Computed values

Crystal, Space group, Method, Result
La2CuTiS6, Fm-3m, PBE, volume 21 Å³/atom
Al2O6PbZr, P4/mmm, MACE-MPA-0 (machine-learned potential), formation energy -2.6 eV/atom